monoclinic Ga<sub>2</sub>O<sub>3</sub>, copper interstitial (Cu<sub>i</sub>), in the q = +1 charge state; r2SCAN; distance from Cu to O (the 2 nearest O) 1.80 Å; stretching force constant between Cu and O (the 2 nearest O) 18.1 eV/Å²; distance from Cu to Ga (the 2 nearest Ga) 2.43 Å; stretching force constant between Cu and Ga (the 2 nearest Ga) 3.9 eV/Å²
c-In<sub>2</sub>O<sub>3</sub>, copper incorporated on the indium sublattice (CuIn), In(S<sub>6</sub>) site, q = +2; PBEsol; distance from Cu to O (the 6 nearest O) 1.97 Å